Within r2SCAN, Ti₄RhPd₃ (No. 123) is found to have an EFG tensor eigenvalue V_zz for Rh of 5.93 ×10²¹ V/m² and a (V_xx − V_yy)/V_zz at the Rh site of 0.00.

Within r2SCAN, Rh₂MnGa (No. 123) is found to have a volume of 13.7 Å3/atom.

VRuPd (No. 36) was studied in r2SCAN, where its unscreened Drude plasma frequency ħω_p equals 4.54 eV, its lowest bare plasma energy over all polarisations equals 3.44 eV, its position of the lowest plasmon resonance equals 10.07 eV, its LSPR quality factor −ε′/ε″ (λ = 633 nm) equals 0.08, its total solar absorptance of an opaque surface equals 34 % and its visible light transmittance of a 10 nm film equals 11 %.

Within r2SCAN, Ca₂PdNbO₆ (No. 11) is found to have a formation enthalpy of -2.52 eV/atom.